DFT results

beta-Si₃N₄, phosphorus–phosphorus complex (P_Si–P_Si), charge 0, Cs symmetry, local vibrational mode: the highest of 4, mainly a stretch of N-P | HSE06 at r2SCAN's lattice | wave number within the harmonic approximation: 1273 1/cm
SiO₂(101) (α-cristobalite, 4.9 single silanols/nm²), band of the Si-O stretch of OH bonded to Si (mixed with the motion of the slab's own bonds; bend of OH bonded to Si; the higher in wavenumber of 2 such; one mode per cell) at the reacting site after the step O-H* + SiPh(OMe)3 → O-SiPh(OMe)2* + MeOH, slab model with a cell area of 1.6 nm² | DFT (PBEsol) (remark: such values missed their lab check in r2SCAN+rVV10; the product may have lower forms) | wave number (harmonic): 1004 1/cm
monoclinic HfO2 (P21/c), Zr on Hf's site next to interstitial N, charge +1, C1 symmetry, local vibrational mode: the only one | HSE06 at r2SCAN's lattice (remark: its lab check passed, but had no case like this) | wave number within the harmonic approximation: 950 1/cm
c-Si, carbon–oxygen complex (Cᵢ–Oᵢ), charge 0, Cs symmetry, local vibrational mode: the 2nd highest of 5 | HSE06 at r2SCAN's lattice | harmonic wavenumber for a supercell of 64 lattice sites with single-k-point sampling: 873 1/cm
pristine α-Al₂O₃(0001), band of the umbrella of CH3 bonded to Si (3 modes per cell) at the reacting site after the step SiMe3(NMe2) → SiMe3* + NMe2*, slab model with a cell area of 1.4 nm² | DFT (PBEsol) (remark: such values missed their lab check in r2SCAN+rVV10; the product may have lower forms) | ω_harm (intensity-weighted mean): 1197 1/cm
4H-SiC, substitutional magnesium impurity at the silicon site (Mg_Si), 4H polytype, charge -2, C3v symmetry, local vibrational mode: the 3rd highest of 4, mostly of atoms other than the defect's Mg, degenerate, in a phonon gap | r2SCAN meta-GGA (remark: its lab check passed, but had no case like this) | wave number within the harmonic approximation: 703 1/cm | harmonic mode frequency ω (defect Mg as ²⁶Mg instead of ²⁴Mg): 701 1/cm